Simulation summary

gas-phase ion-pair formation e⁻ + ZrPhCl3 → ZrPhCl2⁺ (rearranged) + Cl⁻ + e⁻
functional: PBE0-D3(BJ)//ωB97X-D3(BJ)
remark: not checked against measurements
thermochemical threshold at 0 K: 8.17 eV

ML NbOCl₂ (structure type: NbOI₂), at -4% biaxial strain, in a form with no polar shift, on the polar form's lattice
functional: r2SCAN meta-GGA
remark: not checked against measurements; it has no polar well
energy referenced to the polar configuration: 0.0 meV per 8-atom cell

the aqueous equilibrium [TeO(OH)5]⁻ + C6H6O2 ⇌ [TeO(C6H4O2)(OH)3]⁻ + 2 H2O, ligand, in any protonation state: catecholate
functional: r2SCAN-D4/SMD//B3LYP-D4 with 12 explicit outer waters
remark: not checked against measurements, and ωB97M-V/SMD's mean absolute error on binding constants is 1.8 log units
log K value for the reaction at 25 °C: 4.0

non-crystalline HfO₂ with 6.7 surface OH groups per square nanometer, reaction O-H* + Hf(OtBu)4 → O-Hf(OtBu)3* + tBuOH (Hf(OtBu)4 = tetrakis(tert-butoxo)hafnium) at a full inhibitor layer of bis(dimethylamino)dimethylsilane (bound by SiMe2(NMe2)2 + H* → SiC4H12N* + C2H7N; 1.7 per nm²), less one molecule per cell,, 1.19 nm² cell, gas at 10 Pa
functional: transition-state theory on r2SCAN+rVV10
remark: not checked against measurements; one patch of a glass that a learned potential made; with estimated vibrations
log10 of the rate constant of the reverse reaction in s⁻¹ at 250 °C: 10.3
log10 of the reactive sticking probability at 250 °C: -1.1

isolated slab with 6 metal-atom layers built from bulk P21/c ZrO₂ in the (001) orientation, with 2 × (O replaced by NH) on each face per 27 Å² cell
functional: r2SCAN+rVV10
remark: not checked against measurements
average surface M–N_4c bond length: 2.20 Å
mean QTAIM charge of surface N with 4 nearest-neighbour cations: -1.71 e
average bond length d_avg between surface NH₂ and its 2 coordinating cations: 2.36 Å
mean Bader charge qB of surface NH₂ species shared by 2 metal centres: -0.69 e
average surface M–O_2c bond length: 2.03 Å
mean QTAIM charge of surface O with 2 nearest-neighbour cations: -1.29 e

monoclinic IGZO (InGaZnO₄) (space group P2/m), N–vacancy defect pair (N_O–V_O), with its cations ordered, in its lowest form at each charge
functional: DD-r2SCAN
remark: the pair may not be bound; not checked against measurements
V_rel (q = +2, EF = VBM): 6.3 Å^3
relaxation volume for q = +2, EF at the CBM: 13.7 Å^3

B-Y co-doped wurtzite AlN with 16.7% B and 16.7% Y on the cation sites, stress-free, one quasi-random Al32B8Y8N48 cell
functional: r2SCAN+rVV10
remark: this method missed its lab check
high-frequency relative permittivity ε∞ perpendicular to c: 4.94
high-frequency dielectric constant parallel to the c axis: 5.00

0.5 ML O(3-fold hollow)/Mo(110)-(2×1), O atom (in C5HF6O2; bonded to C, and to 3 Mo of the surface; one of 2 alike) of reacted hexafluoroacetylacetone (enol) (split into C5HF6O2 (on Mo) and H (on O)), coverage 0.89 per nm²
functional: RPBE ΔSCF on r2SCAN+rVV10 geometries
remark: not checked against measurements; other products may be lower
core-level O 1s binding-energy shift (relative to O bonded to C in gaseous Hhfac, after adding the adsorbate-free surface's work function): -1.73 eV

Ge(100)-(2×1), with one SH and one H on each dimer, and every SH on the same side of the row, C atom (in C3H9Si; bonded to 3 H and Si; one of 3 alike) of the adsorbed product of the step S-H* + SiMe3(NMe2) → S-SiMe3* + HNMe2, coverage 0.78 per nm²
functional: r2SCAN+rVV10
remark: the product may have lower forms
C-H bond distance: 1.09 Å
C-Si bond distance: 1.87 Å
z coordinate relative to the highest non-hydrogen atom of the slab without adsorbate: 1.3 Å

substrate-free TiO₂ film (tetragonal rutile, P42/mnm) with (110) orientation and 8 layers of cations, bare
functional: PBEsol on r2SCAN+rVV10 geometries
remark: not checked against measurements
surface energy per unit area (mean of both faces): 0.56 J m⁻²
magnitude of the vacuum potential step across the slab: 0.00 eV

AlEt3 adsorbed on α-cristobalite SiO2(101) with 4.9 single silanols per nm², coverage 0.61 per nm², intact
functional: HSE06-D3//r2SCAN+rVV10
remark: the same calculation in r2SCAN+rVV10 missed its lab check; counts from the monomer, though the vapour can be largely dimers
energy of adsorption, negative when adsorption is favorable: -1.36 eV

amorphous oxide with a metal composition of In:Ga:Zn = 5:1:6, O atom (bonded to 1 In and 3 Zn; 3.86 Å from the defect) at an O vacancy holding one H (charge -1; as H on metal; the missing O was bonded to 1 In and 3 Zn; nearest metals Zn at 1.6 Å, Zn at 1.8 Å, In at 2.0 Å, Zn at 2.2 Å and Zn at 3.1 Å)
functional: LAK on r2SCAN geometries
remark: such values missed their lab check; a learned potential made the glass; it may ionize in a larger cell; metals trap two of the electrons, and in HSE06 such forms are almost never as stable as charge +1
¹⁷O QCC (C_Q): 1.50 MHz

zinc-blende gallium(III) arsenide, Ga vacancy, charge -2, spin 1/2, about C3v symmetry, nucleus: Ga with 4 As at 2.44 to 2.49 Å, 5.97 Å from the atom with the most spin, mean of 3 alike
functional: HSE06 hybrid DFT
remark: sensitive to the k-mesh; the isotropic part lacks core polarization
⁶⁹Ga isotropic hyperfine coupling: 33.9 MHz
⁶⁹Ga anisotropic hyperfine parameter b (A∥ = a + 2b): 4.69 MHz

a 4-atom W cluster on TiN(111), with a full layer of O in the places of the next N, lowest heaped or upright form
functional: r2SCAN+rVV10
remark: an idealized termination
minimum W–W distance within the cluster: 2.33 Å
shortest interatomic distance to O in the surface: 2.00 Å
cluster net charge from Bader analysis: 2.17 e
cluster-projected net spin moment, Hirshfeld scheme: 0.0 μB
metal–support adhesion energy of the whole cluster, with the free cluster held in its adsorbed shape (positive if bound): 6.21 eV

bare Rh(111) surface, Si atom (in C4H12N2Si; bonded to 2 N, and to 3 Rh of the surface) of reacted SiH2(NMe2)2 (split into C4H12N2Si (on Rh) and 2 × H (on Rh)), coverage 1.01 per nm²
functional: r2SCAN+rVV10
remark: other products may be lower
minimum Si–N bond length: 1.71 Å
d_max(Si–N): 1.81 Å
minimum Si–Rh bond distance to the substrate: 2.29 Å
length of the longest bond from silicon to surface rhodium: 2.61 Å
z coordinate relative to the highest non-hydrogen atom of the slab without adsorbate: 1.9 Å

regular network Zn-O bond near the interface of a-InGaZn₄O₇ with an a-Al₂O₃ overlayer, 0.2 Å into the amorphous Al2O3 from interface 1, total charge 0, reaction: Zn-O + H2O → Zn-OH + H-O
functional: RPBE
remark: one path at one site in one model; not checked against measurements
forward activation energy: 1.50 eV
back-reaction barrier, Eb,rev: 1.37 eV
total-energy change from initial to final state: 0.14 eV

Al2Ca (space group Fd-3m), Al-Ca divacancy
functional: r2SCAN meta-GGA
remark: not checked against measurements
migration volume ΔVm: 2.8 Å^3
attempt frequency from Vineyard theory: 12 THz
magnitude of the imaginary frequency at the saddle point: 3.5 THz

atomically smooth, adsorbate-free Ti-terminated TiSi(100) with the FeB structure, cut with its top layer 0.86 Å above the next (Si) layer, primitive surface cell
functional: r2SCAN meta-GGA
top-layer relaxation (negative inward): -61.9 %

CoI adsorbed on Co/Si-terminated CoSi(100)
functional: optB88-vdW//rev-vdW-DF2
remark: the same calculation in rev-vdW-DF2 missed its lab check
E_form (ref. Co(s), HI(g), H₂(g)): -1.29 eV

decomposition of surface-bound CHCOH to surface-bound CCOH and hydrogen adatom on Ir(211)
functional: harmonic transition-state theory on optB88-vdW//rev-vdW-DF2
remark: the same calculation in rev-vdW-DF2 missed its lab check on barriers
200 °C forward rate constant, log10(k/s⁻¹): 7.2
300 °C forward rate constant, log10(k/s⁻¹): 8.3
400 °C forward rate constant, log10(k/s⁻¹): 9.1
log10 of the backward rate constant in site⁻¹ s⁻¹ at 300 °C and unit coverages: 5.8
log₁₀ of the surface reaction probability per collision from the gas phase at 300 °C: 0.0

H₂O₂-induced oxidation in water of the In–As linkage in an InCl₂(H₂O)–AsH₂ cluster representing InAs, 3 further explicit waters, etchant at 1 mol/L, multistep oxidation
functional: B3LYP-D4/C-PCM
remark: this method missed its lab check; B3LYP-D4 and ωB97M-V disagree, so the saddle may be misplaced; the metal has fewer neighbors than in many solids, so may react far more easily than its film; the metal may hold too few waters; ωB97M-V's barriers on metals are below measured ones
ΔG at 25 °C from the lower to the upper of the two points defining the ωB97M-V barrier: 78.2 kJ mol⁻¹

Cp-covered Al/Ni-terminated NiAl(110), 1.64 nm² cell
functional: rev-vdW-DF2
remark: not checked against measurements; a forced packing, past saturation
ΔEf per adsorbate at 6.1 nm^-2 vs. CH₄(g) and H₂(g), mean: 6.71 eV

h-BN on monolayer MoS2, mean line of the regular S atoms inside the monolayer MoS2 in a stack
functional: PBEsol ΔSCF on HSE06+D3(BJ) geometries
remark: one small model of the interface
core-level S 2p3/2 binding energy (from the valence band maximum of monolayer MoS2, calibrated to one measured line): 161.33 eV

tetragonal dihafnium silicide (Hf₂Si) (space group I4/mcm)
functional: rev-vdW-DF2
highest phonon wavenumber, LO-TO splitting not included: 340 cm-1
zero-point vibrational energy: 0.035 eV atom⁻¹
S_vib at 298 K per mole of formula units: 95.7 J/(mol K)